Computed values

HSE predicts that F4FeK (Cmcm) has a calculated band gap of 4.93 eV.
HSE gives CaZnNiF6 (P42nm) a calculated band gap of 6.46 eV.
r²SCAN predicts that Fe3GeZr2 (P63/mmc) has a calculated band gap of 0.00 eV.
HSE predicts that CoSc3Si2 (Pnma) has a calculated band gap of 0.00 eV.